Formula  Symmetry  Case  Method  Remark  Result
T-phase (P42/nmc) HfO2 (112) film with 4 layers of metal ions and vacuum on both sides  -  indexed on a 3.6 × 3.6 × 5.2 Å cell, bare  HSE06 on r²SCAN+rVV10 geometries  not checked against measurements; the film left that phase as it relaxed, and what it became depends on the search; the k-mesh can miss a band edge  ionisation energy I (mean of top and bottom faces) 6.37 eV; E_vac − E_CBM averaged over both faces 1.35 eV; calculated VBM–CBM gap (counting any surface states) 5.02 eV
Si2N2O with an amorphous structure  -  reaction Si-O + NH3 → Si-NH2 + H-O of one molecule with one Si-O bond, at one 1.63 Å bond picked for a low transition state, with the attacked Si bonded to 3 O and 1 N, and the leaving O to 2 Si at an angle of 120° to the bond, with the molecule beside it, before it reacts  r²SCAN+rVV10  a learned potential made the glass  leaving-group distance d(Si–O_lg) at the attacked Si 1.69 Å; internuclear distance r between the attacked silicon and the nitrogen of the attacking molecule 1.94 Å; separation between the incoming molecule's N and the transferred H 1.03 Å; interatomic distance between the departing O and the migrating H 2.45 Å
low-density a-InGaZnO4 model with ρ = 5.24 g·cm⁻³  -  O atom (neighbours Ga at 1.83 Å (which has 4 O), Zn at 1.97 Å (3 O), In at 2.13 Å (5 O); 3.14 Å from the defect) at an O vacancy (charge +1; the missing O was bonded to 1 In, 1 Ga and 1 Zn; nearest metals Ga at 1.5 Å, Zn at 2.0 Å, In at 2.4 Å, Zn at 3.0 Å and In at 3.6 Å)  r2SCAN  a learned potential made the glass; this form is never the stable one in HSE06  s-orbital spin population in the atom's PAW sphere 0.007 electrons; p spin population ρ_p inside the atom's PAW sphere 0.066 electrons
Zn-doped m-Hf0.5Zr0.5O2 (P21/c), 9.38 cat% Zn, with 4.69% compensating O vacancies  -  stress-free, one quasi-random Zr15Hf14Zn3O61 cell  LDA  not checked against measurements  shortest lattice parameter of the pseudocubic cell 5.091 Å; second-longest pseudocubic lattice parameter 5.113 Å; longest pseudocubic lattice constant 5.245 Å
bare β-Si3N4(0001)  -  Br atom (bonded to H, and to Si of the surface) of intact adsorbed HBr, coverage 0.67 per nm²  r²SCAN ΔSCF on r²SCAN+rVV10 geometries  its lab check passed, but had no case like this; the surface is metastable, as it has a lower form; at best metastable, as a reacted form is lower  Br 3d5/2 binding energy (referenced to the vacuum level of the adsorbate-free surface, calibrated to one measured line) 77.47 eV
gas-phase ion-pair formation e⁻ + Hf(EtCp)(NMe2) → Hf(EtCp)⁺ + NMe2⁻ + e⁻  -  -  ωB97M-V//ωB97X-D3(BJ)  not checked against measurements; spin-contaminated; a ground state's spin is unsure  thermodynamic threshold energy at 0 K 9.23 eV
one Bi adatom on free-standing monolayer h-BN carrying a single Stone-Wales defect  -  where it lands from below  r²SCAN+rVV10  the atom heals the defect  Bader effective charge of Bi, positive for electron loss 0.03 e; Hirshfeld atomic spin moment, Bi 2.82 μ_B; net spin magnetization 3 μ_B; minimum Bi–N distance 3.53 Å; minimum Bi–B distance 3.80 Å
CTa  No. 225  random distribution of tantalum vacancies, 12.0 per 100 lattice sites, or 24% of the Ta sites, atoms at rest, averaged over directions  PBEsol + Kubo-Greenwood  not checked against measurements; some light atoms bonded to each other  residual electrical resistivity 182 μΩ-cm; residual electrical resistivity normalized by defect concentration 15 μΩ cm per % of sites
a-SiO2 with an OH site density of 4.1 sites/nm²  -  trimethylaluminium adsorbed on a full inhibitor layer of acetic acid (bound by AcOH + OH* → C2H3O2* + H2O; 3.4 per nm²), 1.45 nm² cell  ωB97M-V//r²SCAN+rVV10  not checked against measurements; one patch of a glass that a learned potential made; the slab has a lower form  molecular adsorption energy (negative if bound) -1.23 eV
Au  No. 225  vanadium on the gold sublattice at the γ_us configuration for (111) slip by 1/6[11-2]  r2SCAN  -  net atomic charge of V from Bader analysis, site nearest the fault plane 1.26 e; shortest interatomic distance from V at the site adjacent to the fault plane (closest site) 2.822 Å; net atomic charge of V from Bader analysis, far from the fault 1.26 e; d_NN(V) far from the fault 2.877 Å; relaxation volume far from the fault -1.8 Å^3
the transition state for diffusion of H into the Cu(111) surface  -  the most weakly bound atom of an adsorbed layer of 15.8 H atoms/nm² (8 per cell), with the others left on the surface, between its most stable site up to 2.15 Å deep and that 2.15 to 4.3 Å deep  rev-vdW-DF2  the saddle leads to a state with another adatom moved  frequency ν of the softer of the two H vibrations perpendicular to the diffusion path, host held fixed 1247 cm⁻¹; H vibrational frequency (higher of two transverse modes, frozen lattice) 1318 cm⁻¹
SiBr2(ads) → SiBr(ads) + Br(ads) on TiSi2(111) (C54 phase, Si termination, Si precoverage 17.6 nm⁻²)  -  1.36 nm² cell  harmonic transition-state theory on optB88-vdW//rev-vdW-DF2  the same calculation in rev-vdW-DF2 missed its lab check on clean surfaces' barriers; the layer has a lower arrangement that the search missed; the barrier may be far too high, as the path may not begin at the reactant's lowest pose; the surface itself rearranges; the layer rearranges into a lower form than its reference; the search may have missed a lower arrangement of the layer  log10 of the reactive sticking coefficient at 300 °C 0.0
anatase TiO2 with 4 Al for Ti and 2 O vacancies in 8 formula units  -  lowest arrangement found, stress-free, space group P1  DD-PBE0 on r²SCAN+rVV10 geometries  not checked against measurements; the anatase cell is probably only metastable; the anatase cell is partly reconstructed  calculated VBM–CBM gap 5.52 eV
gas-phase ion-pair formation e⁻ + GaMe2Et → GaMe2⁺ + C2H5⁻ + e⁻  -  -  r²SCAN-D4//ωB97X-D3(BJ)  not checked against measurements  thermodynamic threshold energy at 0 K 9.18 eV
gas-phase oxidative addition of H2 to CuCl to form CuH2Cl  -  -  transition-state theory with Eckart tunneling on PBE0-D3(BJ)//ωB97X-D3(BJ)  the same calculation in ωB97M-V missed its lab check on rates; needs a change of spin, so may be far slower; may be far slower at low pressure; a path in another spin may be far faster  common logarithm of the limiting high-pressure second-order rate constant in cm³/(molecule·s) at 100 °C via the triplet pathway -51.4; common logarithm of the limiting high-pressure second-order rate constant in cm³/(molecule·s) at 200 °C via the triplet pathway -42.7; common logarithm of the limiting high-pressure second-order rate constant in cm³/(molecule·s) at 300 °C via the triplet pathway -37.0; common logarithm of the limiting high-pressure second-order rate constant in cm³/(molecule·s) at 400 °C via the triplet pathway -32.9
Si(100)-(2×1):H with one H on each dimer atom  -  etch step H(g) → H (on its neighbour Ge), with the surface's Si-Ge parted (the first reaction of H• near the Si-Ge back bond of (*Ge)2(*SiH)SiH; Ge in place of two of the site's Si neighbours), 1.18 nm² cell  rev-vdW-DF2//r²SCAN+rVV10  not checked against measurements  reaction energy ΔE_r from the isolated reactants to the product -0.99 eV